PBE0-D3(BJ)/SMD//B3LYP-D4 predicts that the aqueous cleavage of the Si-O bond of Si(CH3)2-O in the ring Si(CH3)2O(SiH2O)3 (a cluster model of a low-k organosilicate) by HF with H3O⁺ (3 further explicit waters, etchant at 1 mol/L, its parts already together, direct path with no adduct) (remark: this method missed its lab check) has a largest free energy barrier at 25 °C measured from the reactants or any preceding minimum of 92.9 kJ/mol and a common logarithm of the transition-state theory (TST) rate per bond per second with 1 molar pre-associated etchant at 25 °C of -3.5.